formula  symmetry  functional  computed band gap [eV]  observed
CdGeP2 chalcopyrite  -  hybrid DFT (HSE06)  1.7  band gap 1.8 eV (0 K)
Be4Na2SiP2  I4/mmm  hybrid DFT (HSE06)  0.7  -